Calculated properties

The (001) surface of Pr2Ni5B4 in C2/m (no spin) was studied in RPBE, where its vacuum work function equals 2.5 eV.
Within r2SCAN, BaCdGeTe4 in Ama2 is found to have a volume per atom of 38 Å^3/atom.
half-Heusler ScNiSb in F-43m was studied in r2SCAN, where its calculated density equals 6.67 g/cm3, its energy above the convex hull of competing phases equals -238 meV atom⁻¹ and its energy of cohesion equals 4.71 eV/atom.
Mg7HgIn8Se16S4 in P3m1 was studied in HSE06+D3, where its volume per atom equals 24 Å^3/atom.